Q: What does r2SCAN+rVV10 give for HoTl₃I₆ (space group No. 5)?
A: The nearest neighbours (Ho–I) is 3.01 Å and the nearest neighbours (Tl–I) is 3.38 Å.

Task: estimate the r2SCAN meta-GGA result for ZnTlCsF₄ (space group No. 11).
Answer: nearest neighbours (Zn–F) 1.89 Å, nearest neighbours (Tl–F) 2.61 Å and nearest neighbours (Cs–F) 3.01 Å

Q: What does r2SCAN+rVV10 give for La₅SrTe₈ (space group No. 82)?
A: The nearest neighbours (La–Te) is 3.25 Å and the nearest neighbours (Sr–Te) is 3.29 Å.

Task: estimate the r2SCAN+rVV10 result for Ca₄Te₃I₂ (space group No. 12).
Answer: nearest neighbours (Ca–Te) 3.08 Å and nearest neighbours (Ca–I) 3.20 Å

Q: What does r2SCAN meta-GGA give for Sc4TaRu5 (space group P4/mmm)?
A: The nearest neighbours (Ta–Ru) is 2.70 Å and the nearest neighbours (Sc–Ru) is 2.72 Å.

Q: What does r2SCAN meta-GGA give for Pt₆RhFe (space group No. 123)?
A: The nearest neighbours (Pt–Pt) is 2.73 Å, the nearest neighbours (Fe–Pt) is 2.74 Å and the nearest neighbours (Rh–Pt) is 2.76 Å.

Task: estimate the r2SCAN meta-GGA result for Ga₄NiSr (space group No. 63).
Answer: nearest neighbours (Ni–Ga) 2.34 Å, nearest neighbours (Ga–Ga) 2.58 Å and nearest neighbours (Sr–Ga) 3.11 Å

Task: estimate the r2SCAN+rVV10 result for ThCl4 (space group I41/a).
Answer: nearest neighbours (Th–Cl) 2.77 Å

Task: estimate the r2SCAN meta-GGA result for GaV₄SiC₂ (space group No. 187).
Answer: nearest neighbours (V–C) 2.01 Å, nearest neighbours (V–Si) 2.53 Å and nearest neighbours (V–Ga) 2.68 Å

Task: estimate the r2SCAN meta-GGA result for Rh₄La₃P₄ (space group No. 71).
Answer: nearest neighbours (Rh–P) 2.37 Å and nearest neighbours (La–P) 3.11 Å

Q: What does r2SCAN meta-GGA give for Al₇Pd (space group No. 63)?
A: The nearest neighbours (Pd–Al) is 2.62 Å and the nearest neighbours (Al–Al) is 2.73 Å.

Task: estimate the r2SCAN+U result for SrCo2O4 (space group P21/m).
Answer: nearest neighbours (Co–O) 1.90 Å and nearest neighbours (Sr–O) 2.46 Å

Q: What does r2SCAN meta-GGA give for RuCoSc (space group No. 74)?
A: The nearest neighbours (Co–Ru) is 2.51 Å and the nearest neighbours (Sc–Ru) is 2.89 Å.

Task: estimate the r2SCAN meta-GGA result for TaCaB₄ (space group No. 191).
Answer: nearest neighbours (B–B) 1.79 Å, nearest neighbours (Ta–B) 2.44 Å and nearest neighbours (Ca–B) 2.74 Å

Task: estimate the r2SCAN meta-GGA result for Ca3LaZn8 (space group R3m).
Answer: nearest neighbours (Zn–Zn) 2.73 Å, nearest neighbours (Ca–Zn) 3.20 Å and nearest neighbours (La–Zn) 3.24 Å

Q: What does r2SCAN meta-GGA give for Ru₄CaB₄ (space group No. 137)?
A: The nearest neighbours (B–B) is 1.89 Å, the nearest neighbours (Ru–B) is 2.15 Å and the nearest neighbours (Ca–Ru) is 2.91 Å.

Q: What does r2SCAN+rVV10 give for Br (space group Cmce)?
A: The nearest neighbours (Br–Br) is 2.36 Å.

Q: What does r2SCAN meta-GGA give for Zr₂ON₂ (space group No. 1)?
A: The nearest neighbours (Zr–N) is 2.07 Å and the nearest neighbours (Zr–O) is 2.12 Å.

Q: What does r2SCAN+rVV10 give for C₂H₉Ag₂N₂S₃Sb (space group No. 7)?
A: The nearest neighbours (N–H) is 1.02 Å, the nearest neighbours (C–H) is 1.09 Å, the nearest neighbours (H–S) is 2.35 Å, the nearest neighbours (Sb–S) is 2.43 Å and the nearest neighbours (Ag–S) is 2.45 Å.

Q: What does r2SCAN meta-GGA give for ordered CaTa₀.₅Nb₀.₅N₂ (space group No. 10)?
A: The nearest neighbours (Ta–N) is 2.16 Å, the nearest neighbours (Nb–N) is 2.19 Å and the nearest neighbours (Ca–N) is 2.41 Å.

Q: What does r2SCAN meta-GGA give for Cr₅Ti (space group No. 65)?
A: The nearest neighbours (Cr–Cr) is 2.56 Å and the nearest neighbours (Ti–Cr) is 2.61 Å.

Task: estimate the r2SCAN+U result for NiPdPuO6 (space group P-31c).
Answer: nearest neighbours (Pd–O) 2.01 Å, nearest neighbours (Pu–O) 2.07 Å and nearest neighbours (Ni–O) 2.08 Å

Task: estimate the r2SCAN+U+rVV10 result for NiHI₃ (space group No. 2).
Answer: nearest neighbours (H–I) 1.67 Å and nearest neighbours (Ni–I) 2.73 Å

Task: estimate the r2SCAN meta-GGA result for AgPd₂Mg₅ (space group No. 55).
Answer: nearest neighbours (Mg–Ag) 2.71 Å and nearest neighbours (Mg–Pd) 2.78 Å

Q: What does r2SCAN+rVV10 give for SnSc₄SbTe₂ (space group No. 10)?
A: The nearest neighbours (Sc–Sn) is 2.87 Å, the nearest neighbours (Sc–Sb) is 2.89 Å and the nearest neighbours (Sc–Te) is 2.97 Å.

Q: What does r2SCAN meta-GGA give for Sc5Cu2Sb (space group I4/mcm)?
A: The nearest neighbours (Sc–Cu) is 2.71 Å and the nearest neighbours (Sc–Sb) is 3.00 Å.

Q: What does r2SCAN meta-GGA give for Ga₂ZnPt₂Sr (space group No. 164)?
A: The nearest neighbours (Pt–Ga) is 2.50 Å, the nearest neighbours (Pt–Zn) is 2.80 Å and the nearest neighbours (Sr–Ga) is 3.35 Å.

Task: estimate the r2SCAN meta-GGA result for Ni₃CoY₂As₄ (space group No. 115).
Answer: nearest neighbours (Ni–As) 2.32 Å, nearest neighbours (Co–As) 2.41 Å and nearest neighbours (Y–As) 3.09 Å

Q: What does r2SCAN meta-GGA give for In₃Ag₂Sr (space group No. 12)?
A: The nearest neighbours (Ag–In) is 2.74 Å and the nearest neighbours (Sr–Ag) is 3.50 Å.

Task: estimate the r2SCAN meta-GGA result for Al₂AgPd (space group No. 123).
Answer: nearest neighbours (Ag–Al) 2.69 Å and nearest neighbours (Pd–Al) 2.69 Å

Q: What does r2SCAN meta-GGA give for ZnTi₈Sb₂ (space group No. 12)?
A: The nearest neighbours (Ti–Ti) is 2.72 Å, the nearest neighbours (Ti–Zn) is 2.79 Å and the nearest neighbours (Ti–Sb) is 2.81 Å.

Q: What does r2SCAN meta-GGA give for Ga₂Ag (space group No. 123)?
A: The nearest neighbours (Ga–Ga) is 2.48 Å and the nearest neighbours (Ag–Ga) is 2.78 Å.